First-principles data

r2SCAN run on LaTa5N4 in P2/m finished: E_f = -1.16 eV/atom